Calculated properties

1. Hg2ZnS3 (mercury zinc sulfide) [C2], Hg-site Au (Au_Hg), 1 of 8 replaced: HSE06 computed width of the largest electronic gap close to EF 1.477 eV, computed occupied-unoccupied gap 0.000 eV
2. K6O2ClBr [Cmmm], neutral He interstitial defect (He_i), supercell size: 30 atoms, reference: pure elements: HSE06 (remark: doubtful: it includes the strain energy of another functional's geometry) formation energy 0.24 eV
3. Rh-Ni-Ga compound Rh2NiGa3 [P4/mmm], Ga-site Sn (Sn_Ga) (14-fold site), 1 of 12 replaced: HSE06 (remark: doubtful: it includes the strain energy of another functional's geometry) ΔE_sub 1.04 eV
4. Lu-Pt-Al compound LuPtAl [Pnma], (100)-oriented surface, 10.0-Å-thick slab: r2SCAN surface energy 1.58 J/m2
5. Ag2CaTeSe4 [Imma], neutral vacant Ag site (Va_Ag) (site 2 of 2), supercell size: 32 atoms, reference: pure elements: PBEsol formation energy 0.28 eV
6. Hf2TaGe2 (hafnium tantalum germanide) [P4/mbm], neutral vacant Ta site (Va_Ta), 30-atom supercell: PBEsol average DOS within approximately ±0.4 eV of the Fermi level 0.476 states/eV per atom
7. Ta3Nb2Te4 (tantalum niobium telluride) [Cm]: PBEsol V/N 21.1 Å³/atom
8. Ag5F4Br [I4/m]: PET-MAD-S 1.6 (machine-learned potential) V/N 16.4 Å³/atom
9. PtSeTe [P3m1], neutral Pt antisite on the Se site (Pt_Se), supercell size: 27 atoms, reference: pure elements: rev-vdW-DF2 (remark: doubtful) formation energy 0.55 eV
10. Ca-Ag-Zn compound Ca2Ag5Zn2 [P4/mmm], Zn-site Ga (Ga_Zn), 1 of 8 replaced: HSE06 average DOS within approximately ±0.4 eV of the Fermi level 0.329 states/eV per atom
11. Mg4PdAg2 [R-3m], neutral Mg-on-Pd antisite, 28-atom cell: HISS average DOS within approximately ±0.4 eV of the Fermi level 0.270 states/eV per atom
12. CsCdInP2 (cesium cadmium indium phosphide) [C2/m], P-site S (S_P) (3-fold site), 1 of 12 replaced: MACE-MPA-0 (machine-learned potential) ΔE_sub -0.99 eV
13. Sc-Ru-Ni compound Sc3Ru2Ni [P4/mmm], neutral Sc antisite on the Ru site (Sc_Ru), 24-atom supercell: PBEsol (remark: doubtful) average DOS within approximately ±0.4 eV of the Fermi level 0.501 states/eV per atom
14. Ag2Al [P4/nmm], (100) surface, 4.3 Å film: MS-PBEl (remark: doubtful) average DOS within approximately ±0.2 eV of the Fermi level 0.327 states/eV per atom
15. MoWS2Se2 [C2/m]: rev-vdW-DF2 (remark: doubtful: it includes the strain energy of another functional's geometry) ΔHf -0.78 eV atom⁻¹
16. Mg3ZnO4 (magnesium zinc oxide) [Cm], Mg-site Na (Na_Mg) (site 1 of 3), 1 of 12 replaced: r2SCAN+D3(BJ) (remark: doubtful: it includes the strain energy of another functional's geometry) ΔE_sub 4.87 eV
17. MgZrN2 (magnesium zirconium nitride) [Pnma], (100)-oriented surface, 9.6-Å-thick slab: r2SCAN VBM depth below vacuum 4.30 eV
18. Ca-Pd-Au-Ag compound CaPdAuAg [I-4m2], (100)-oriented surface, 6.3-Å-thick slab: optB88-vdW computed band gap 0.00 eV
19. In2AlAs2Sb [Cm], (010) surface, 8.6 Å film: PET-OMAD-S (machine-learned potential) surface energy 0.52 J/m2
20. Au-Cu compound Au3Cu7 [C2/m], (100)-oriented surface, 13.3-Å-thick slab: r2SCAN+SOC (remark: doubtful: it includes the strain energy of another functional's geometry) surface energy 1.47 J/m2
21. Cd3S2Te [Cm], Cd-site Zn (Zn_Cd) (next to 3 S and 1 Te), 1 of 15 replaced: HSE06 computed width of the largest electronic gap close to EF 1.415 eV, computed occupied-unoccupied gap 1.415 eV
22. SrInAlGe2 [P3m1]: PET-MAD-S 1.6 (machine-learned potential) bulk modulus K 51 GPa
23. CoCrTe2Br2 [P-1]: PBEsol+DMFT largest persistent d-electron local moment in the paramagnet 3.568 Bohr magnetons, instantaneous d-shell moment (maximum over sites) 3.751 Bohr magnetons
24. BaPtAuBiSb [P21/m]: PET-OMat-S (machine-learned potential) V/N 27.1 Å³/atom
25. SrCu2O2 (strontium copper oxide) [I41/amd], O-site P (P_O), 1 of 20 replaced: HSE06 ΔE_sub 3.94 eV
26. Ti2ZnO [Cmcm], (001) surface, 4.1 Å film: MACE-MPA-0 (machine-learned potential) surface energy 1.18 J/m2
27. MgCdTe2 (magnesium cadmium telluride) [R3m], Mg-site Ag (Ag_Mg) (site 1 of 2), 1 of 8 replaced: r2SCAN ΔE_sub 2.72 eV
28. PdAsO4 [I41md], (110)-oriented surface, 6.9-Å-thick slab: SevenNet-0 (machine-learned potential) surface energy 0.33 J/m2
29. Ga6P3As2Sb [Pm], neutral Sb antisite on the As site (Sb_As) (site 1 of 2), 24-atom supercell: HSE06 computed width of the largest electronic gap close to EF 1.372 eV, computed occupied-unoccupied gap 1.372 eV
30. Fe-Ru-Ir compound FeRu2Ir8 [Cm]: MACE-MPA-0 (machine-learned potential) (remark: not the ground state) ΔHf -0.03 eV atom⁻¹
31. MoCrC2 [P63/mmc]: r2SCAN a 2.840 Å, c-axis lattice parameter 10.82 Å
32. In7Sn3 [P63mc], Hg substituting for In (6-fold site), 1 in 28: PBEsol average DOS within approximately ±0.4 eV of the Fermi level 0.508 states/eV per atom